Crystal; Space group; System; Method; Remark; Net spin moment of the cell [μB]; Largest spin moment on one atom [μB]
low-temperature orthorhombic La2NiO4; -; Pb dopant on a La site, doped with 12.5% lead; MS0; doubtful; 7; 1.536
Mg2CuTeO6; P1; neutral O vacancy (site 6 of 6), 30-atom cell; DFT-PBEsol; -; 2.999; 0.608